Calculated properties

* C7H15N3O5 in P21: r²SCAN+rVV10 electron density-of-states effective mass 7.7 m₀, CB effective density of states at 300 K 5.3e+20 cm⁻³, energy separation to the next conduction band 0.00 eV, effective mass of holes 29 m₀, hole DOS effective mass 12 m₀, hole effective density of states (Nv) at 300 K 1e+21 cm⁻³
* CsNaHfBr₆ in P3̄1c: r²SCAN+rVV10 electron density-of-states effective mass 8.5 m₀, CB effective density of states at 300 K 6.3e+20 cm⁻³, energy separation to the next conduction band 0.00 eV, effective mass of holes 20 m₀, hole DOS effective mass 20 m₀, hole effective density of states (Nv) at 300 K 2.2e+21 cm⁻³
* Rb₂CdThS₄ in P2/m: r²SCAN+rVV10 electron density-of-states effective mass 0.99 m₀, CB effective density of states at 300 K 2.5e+19 cm⁻³, energy separation to the next conduction band 0.21 eV, effective mass of holes 1.1 m₀, hole DOS effective mass 1.6 m₀, hole effective density of states (Nv) at 300 K 5.1e+19 cm⁻³
* rutile cobalt fluoride: r²SCAN+U electron density-of-states effective mass 22 m₀, CB effective density of states at 300 K 2.7e+21 cm⁻³, energy separation to the next conduction band of the same spin 0.92 eV, effective mass of holes 8.4 m₀, hole DOS effective mass 21 m₀, hole effective density of states (Nv) at 300 K 2.5e+21 cm⁻³